Task: estimate the RPBE//rev-vdW-DF2 result for the adsorbed acetylacetonato complex RuO(acac) on Ru(0001) (acac: acetylacetonate) (remark: the same calculation in rev-vdW-DF2 missed its lab check).
Answer: formation energy (reference phases: Ru(s), CH4(g), H2O(g), H2(g)) 7.55 eV

Q: What does optB88-vdW//rev-vdW-DF2 give for MoCp(CO) adsorbed on Mo(321) (remark: the same calculation in rev-vdW-DF2 missed its lab check)?
A: The formation energy (reference phases: Mo(s), CH4(g), H2O(g), H2(g)) is 3.86 eV.

Task: estimate the HSE06 hybrid DFT result for O-site vacancy in amorphous quaternary In–Ga–Zn–O, In:Ga:Zn = 1:3:2 (site-averaged, EF at the CBM, relative to ½O2) (remark: a learned potential made the glass; not checked against measurements).
Answer: formation energy in charge state +2 4.22 eV and formation energy in charge state 0 3.63 eV

Q: What does HSE06 hybrid DFT give for Cl_O in low-density a-InGaZnO4 (4.75 g/cm³) (threefold O site in the pristine host with Zn at 2.06 Å and In at 2.07 and 2.09 Å, EF = EC, ½Cl2 and ½O2 as references) (remark: a learned potential made the glass; not checked against measurements; one site in one model)?
A: The formation energy in charge state +1 is 0.89 eV.

Task: estimate the r2SCAN+rVV10//rev-vdW-DF2 result for CH3CH2C on the Si-terminated IrSi(011) surface (axes b < a < c) (remark: the same calculation in rev-vdW-DF2 missed its lab check).
Answer: reaction energy of formation from gaseous CH4 and gaseous H2 2.95 eV

Task: estimate the HISS result for a-In-Ga-O (In:Ga = 1:2) containing an O_i defect (where the defect of charge 0 is a peroxide species, first O coordinated to Ga at 1.95 Å and In at 2.36 Å, second to Ga at 1.91 Å and In at 2.17 Å, EF at the bottom of the conduction band, with respect to 1/2 O2) (remark: a learned potential made the glass; not checked against measurements, and a related check on crystals missed; one site in one model; includes a lasting rearrangement of the glass).
Answer: formation energy in charge state -2 -2.19 eV

Q: What does optB88-vdW//rev-vdW-DF2 give for CH3CHCHCH2 adsorbed on Ir(211) (remark: the same calculation in rev-vdW-DF2 missed its lab check)?
A: The reaction energy of formation from gaseous CH4 and gaseous H2 is 1.29 eV.

Task: estimate the r2SCAN+rVV10//rev-vdW-DF2 result for cyclo[BBB]* on Rh(211) (remark: the same calculation in rev-vdW-DF2 missed its lab check; the slab's lower magnetic state isn't used).
Answer: reaction energy of formation from gaseous BH3 and gaseous H2 -4.40 eV

Task: estimate the HSE06 hybrid DFT result for an interstitial O2 molecule in amorphous In2O3 (at a site beside a void where it rests at charge 0 as a triplet O2 molecule, with O bonded to no metal, and O bonded to no metal, Fermi level at the conduction band minimum, against O2 gas) (remark: a learned potential made the glass; not checked against measurements, and a related check on crystals missed; without dispersion; one site in one model).
Answer: formation energy in charge state 0 0.89 eV, formation energy in charge state -1 0.56 eV and formation energy in charge state -2 0.83 eV

Q: What does HISS give for F on O's site in amorphous In-Ga oxide (In:Ga = 1:1) (mean over sites, Fermi level at the conduction band minimum, against ½F2 and ½O2) (remark: a learned potential made the glass; not checked against measurements; some sites trap no further electrons)?
A: The formation energy in charge state +1 is -0.32 eV.

Q: What does RPBE//rev-vdW-DF2 give for CH2OH(ads) on the mixed Ni–Si termination of NiSi(010) (unit cell edges b < a < c) (remark: the same calculation in rev-vdW-DF2 missed its lab check)?
A: The E_form (ref. CH4(g), H2O(g), H2(g)) is 1.17 eV.

Q: What does HSE06 hybrid DFT give for interstitial O in amorphous In-Ga-Zn oxide (In:Ga:Zn = 1:2:1) (at a site where it rests at charge 0 as a peroxide ion, with O bonded to Ga at 1.97 Å, Zn at 2.06 Å, and O bonded to In at 2.15 Å, In at 2.16 Å, Fermi level at the conduction band minimum, against ½O2) (remark: a learned potential made the glass; not checked against measurements, and a related check on crystals missed; one site in one model)?
A: The formation energy in charge state 0 is 0.71 eV and the formation energy in charge state -2 is -0.92 eV.

Q: What does r2SCAN meta-GGA give for an O vacancy near the interface of amorphous HfO2 on amorphous In2O3 (1.3 Å into the amorphous In2O3 from interface 1, at a site bonded to 1 Hf + 3 In, Fermi level at the VBM of amorphous In2O3, against O2 molecules) (remark: one site in one model; a nearby site is lower; a lower state of another sort isn't counted; a lower structure may be missing; not checked against measurements)?
A: The defect formation energy in charge state +2 is -0.76 eV.

Q: What does r2SCAN+rVV10//rev-vdW-DF2 give for CH3N(CH2)CH3 adsorbed on Al/Co-terminated CoAl(110) (remark: the same calculation in rev-vdW-DF2 missed its lab check; the slab's lower magnetic state isn't used)?
A: The E_form (ref. CH4(g), NH3(g), H2(g)) is 2.20 eV.

Task: estimate the optB88-vdW//rev-vdW-DF2 result for SiH2 adsorbed on the Si-terminated Mo3Si(110) surface (remark: the same calculation in rev-vdW-DF2 missed its lab check).
Answer: reaction energy of formation from gaseous SiH4 and gaseous H2 -0.86 eV

Task: estimate the r2SCAN meta-GGA result for V_N defect in the interface region of Si3N4 on Si(001) (3.7 Å into a-Si3N4 from interface 1, 3 Si neighbors, EF = E_VBM(Si), N2 molecule reference) (remark: one site in one model; not checked against measurements).
Answer: defect formation energy in charge state +1 4.49 eV, defect formation energy in charge state 0 4.65 eV and defect formation energy in charge state -1 5.16 eV

Q: What does r2SCAN+rVV10//rev-vdW-DF2 give for Al(CH3CH(CH2)CH3)2 adsorbed on Al-terminated γ-TiAl(110) (remark: the same calculation in rev-vdW-DF2 missed its lab check; some starts fell apart, so it may be short-lived; the slab's lower magnetic state isn't used)?
A: The formation energy referenced to solid Al and gas-phase CH4 and H2 is 4.50 eV.

Q: What does HSE06 hybrid DFT give for F on O's site in amorphous In-Ga-Zn oxide (In:Ga:Zn = 3:1:2) (at an O site originally bonded to Ga at 1.85 Å, Zn at 2.02 Å, Zn at 2.05 Å, In at 2.11 Å, Fermi level at the conduction band minimum, against ½F2 and ½O2) (remark: a learned potential made the glass; not checked against measurements; one site in one model)?
A: The formation energy in charge state +1 is -0.84 eV.

Task: estimate the RPBE//rev-vdW-DF2 result for the cyclo[CH2CHCHCHCHCHCHCH] ring on Al-terminated CuAl2(001) (θ phase) (remark: the same calculation in rev-vdW-DF2 missed its lab check).
Answer: reaction energy of formation from gaseous CH4 and gaseous H2 10.29 eV

Task: estimate the HSE06 hybrid DFT result for hydrogen interstitial near the heterointerface of an amorphous Al2O3 film on amorphous SiO2 (distance to interface 2 = 2.5 Å, in a-Al2O3, CN(O) = 1 at q = +1, CN(Al) = 2 at q = -1, EF - E_VBM(a-Al2O3) = 0, μ referenced to H2 molecules) (remark: one site in one model; its depth differs with its charge; not checked against measurements).
Answer: defect formation energy in charge state +1 -2.73 eV

Q: What does r2SCAN+rVV10//rev-vdW-DF2 give for PO adsorbed on the Al-terminated Al3Ta(110) surface (remark: the same calculation in rev-vdW-DF2 missed its lab check)?
A: The E_form (ref. H2O(g), PH3(g), H2(g)) is -0.88 eV.

Task: estimate the RPBE//rev-vdW-DF2 result for CH2N_ads on nickel (111) (remark: the same calculation in rev-vdW-DF2 missed its lab check).
Answer: E_form (ref. CH4(g), NH3(g), H2(g)) 1.95 eV

Task: estimate the optB88-vdW//rev-vdW-DF2 result for adsorbed Al(C5H7O2)(CH3) on the mixed Al–Ir-terminated (110) facet of IrAl (acac: acetylacetonate) (remark: the same calculation in rev-vdW-DF2 missed its lab check).
Answer: formation energy (reference phases: Al(s), CH4(g), H2O(g), H2(g)) 1.47 eV

Task: estimate the RPBE//rev-vdW-DF2 result for SiClN(CH3)2 adsorbed on Si-terminated MnP-type RhSi(011) (axes b < a < c) (remark: the same calculation in rev-vdW-DF2 missed its lab check).
Answer: E_form relative to CH4, NH3, SiH4, HCl and H2 gases 0.36 eV